Computed values

The (Si_Al + Ge_Al) complex in alpha-aluminium oxide (charge +1, spin 1/2, about C1 symmetry, nucleus: O with 3 Al at 1.85 to 1.95 Å and 1 Ge at 2.14 Å, 2.14 Å from the atom with the most spin) was studied in r²SCAN on HSE06 geometries (remark: this charge is never the stable one), where its ¹⁷O quadrupole coupling constant equals 2.08 MHz and its Voronoi spin population of the atom equals 0.072 electrons.